Crystal; Space group; Case; Functional; Result
Ti3In; Fm-3m, no. 225; neutral Va(Ti) (next to 8 Ti), 32 atoms/cell; r²SCAN+rVV10; "mean density of states in a window of roughly ±0.4 eV centred on EF 0.860 states/eV per atom; spin polarisation near the Fermi level -14.04 %; total magnetic moment per cell 14.39 μ_B; largest single-site spin moment (m_max) 1.592 μ_B"
NbPtPd4; Cmmm, no. 65; -; PET-OMat-S (machine-learned potential); formation energy from the elements -0.4 eV/atom
Sr2HfSnO6; P21/c, no. 14; Nb(Hf), 1-in-4 replacement; MACE-MPA-0 (machine-learned potential); energy of substitution 2.8 eV
ScPt2Ag; I4/mmm; neutral Sc vacancy, 32-atom cell; r2SCAN; "average outward relaxation of the first-neighbor shell around the defect -0.043 Å; maximum host-atom displacement Δr_max 0.129 Å"
WRu2Si; -; thin (110)-oriented layer, about 8 Å thick, orientation given in the ordered crystal's axes, with nickel in place of the outermost ruthenium; rev-vdW-DF2; work function φ 4.6 eV
HfZrRuRh; F-43m; -; PBEsol; mean density of states in a window of roughly ±0.4 eV centred on EF 0.756 states/eV per atom
Mg2Zn3S5; Imm2; (100) surface, 7.7 Å film; HISS; electron affinity 2.9 eV
MoSTe; -; W(Mo) (8-fold site) in a sheet, 1-in-12 replacement; r2SCAN; "lattice parameter a 3.371 Å; lattice parameter b 5.801 Å; vertical height h between the lowest and highest atoms 3.673 Å; mean distance between the dopant and its 2 nearest neighbours 2.391 Å; ΔA_atom/A_atom 0.046 %"